crystal  space group  system  functional  remark  result
AlNi2  No. 164  +1% (11-20) biaxial strain  PET-OMAD-S (machine-learned potential)  -  E_strain 2.155 meV/atom; average in-plane stress (σxx + σyy)/2 (tensile > 0) 3.046 GPa
ScTi3C4  Cmmm  +1.5% biaxial strain in the (010) plane  PET-MAD-S 1.6 (machine-learned potential)  -  E_strain 7.329 meV/atom; average in-plane stress (σxx + σyy)/2 (tensile > 0) 6.967 GPa
FeNaO2  No. 12  biaxially strained by +2% in the (001) plane, cell otherwise fixed  CHGNet 0.3.0+D3(BJ) (machine-learned potential)  doubtful  E_strain 5.748 meV/atom; average in-plane stress (σxx + σyy)/2 (tensile > 0) 4.358 GPa
ordered Cs0.5Rb0.5Cl  No. 164  +3% (0001) biaxial strain  DFT (PBEsol)  -  E_strain 4.831 meV/atom; average in-plane stress (σxx + σyy)/2 (tensile > 0) 0.727 GPa
SnGeSi4N8  No. 6  -1% (001) biaxial strain  DFT (PBE)  -  E_strain 2.579 meV/atom; average in-plane stress (σxx + σyy)/2 (tensile > 0) -3.350 GPa
FeTiSr2O6  No. 225  uniaxial [110] strain of +3%, laterally clamped  PET-OMat-S (machine-learned potential)  -  E_strain 8.244 meV/atom; stress along the uniaxial loading direction (positive for tension) 6.340 GPa
SnBiSbTe4  -  sheet, -1.5% biaxial strain in its plane  DFT (PBE)  -  E_strain 3.429 meV/atom; average in-plane stress σ2D (+ tensile, − compressive) -1.514 N/m
WS2  -  two-dimensional crystal, biaxially strained in plane by +3%  DFT (PBEsol)  -  E_strain 25.02 meV/atom; average in-plane stress σ2D (+ tensile, − compressive) 4.101 N/m
BaZrSb6  C2/m  -2.4% biaxial strain in the (001) plane  PET-MAD-S 1.6 (machine-learned potential)  -  E_strain 6.339 meV/atom; average in-plane stress (σxx + σyy)/2 (tensile > 0) -1.307 GPa
Zn5MgO6  No. 156  +1% (0001) biaxial strain  DFT (PBEsol)  -  E_strain 1.467 meV/atom; average in-plane stress (σxx + σyy)/2 (tensile > 0) 2.108 GPa
TiO2  Pnma  -3% biaxial strain in the (001) plane  MACE-MPA-0 (machine-learned potential)  doubtful  E_strain 8.949 meV/atom; average in-plane stress (σxx + σyy)/2 (tensile > 0) -2.024 GPa
alpha-LiH2N  -  -4.5% (110) biaxial strain  PET-MAD-S 1.6 (machine-learned potential)  -  E_strain 7.176 meV/atom; average in-plane stress (σxx + σyy)/2 (tensile > 0) -3.533 GPa